Calculated properties

Crystal, Space group, System, Method, Remark, Result
BaSF, C2/m, "(100) surface, 11.7 Å film", LDA, -, ionization potential 3.50 eV
Cs₂PdH₂, Pnnm, "neutral hydrogen vacancy defect (Vac_H), 30-atom supercell, elemental reference states", BLYP, doubtful: it includes the strain energy of another functional's geometry, defect formation energy 1.53 eV
MnPdGa₂, P4/mmm, -, PBEsol, without LO-TO splitting, top optical phonon 246 cm⁻¹
Ti3RuPd4, P4/mmm, "(110) surface, 6.7 Å film", HSE06, -, density of states within about 0.2 eV of the Fermi level 0.624 states/eV per atom
(101)-oriented Ra₂TeF₂ surface, I4/mmm, film thickness 8.5 Å, HLE16, -, ionization potential 3.21 eV
(100)-oriented CaMgP surface, I4/mmm, film thickness 6.1 Å, PBEsol, -, surface energy 1.06 J/m²
Sc₁₀Ge₃Te₃, P31m, "arsenic-for-germanium substitution (As_Ge), substituted fraction x = 1/9", r2SCAN+SOC, doubtful: it includes the strain energy of another functional's geometry, substitution energy -0.72 eV
(100)-oriented CaPtGe surface, Imm2, film thickness 4.3 Å, PBEsol, -, surface energy 1.06 J/m²
NaO, Immm, "(010) surface, 19.4 Å film", r2SCAN+rVV10, -, calculated smallest direct gap 1.928 eV
VCo₄Al₅, P4/mmm, -, r2SCAN, -, density of states within about 0.2 eV of the Fermi level 0.414 states/eV per atom
TaMoS₂Se₂, Pmc2₁, "isolated sheet, 4 ML", SG4, doubtful, work function 5.63 eV
La₂FeGe₄, Amm2, -, r2SCAN, -, density of states within about 0.2 eV of the Fermi level 0.411 states/eV per atom; spin polarisation near the Fermi level -21.75 %; largest spin moment on one atom 2.440 μB
(110)-oriented half-Heusler LuPtSb surface, F4̄3m, film thickness 9.1 Å, r2SCAN, doubtful, work function 3.67 eV
CoAu₂Cu₃Sn₆, P3m1, "neutral tin vacancy defect (Vac_Sn) (site 3 of 6), 36-atom supercell, elemental reference states", r2SCAN+SOC, doubtful: it includes the strain energy of another functional's geometry, defect formation energy 1.26 eV
SnAl₂O₄, Ama2, "neutral tin-on-aluminum antisite (Sn_Al), supercell size: 42 atoms", r2SCAN, -, net spin moment of the cell 1 μB; largest spin moment on one atom 0.175 μB
Pb4SSe2Te, C2/m, -, PET-MAD-S 1.6 (machine-learned potential), without LO-TO splitting, top optical phonon 169 cm⁻¹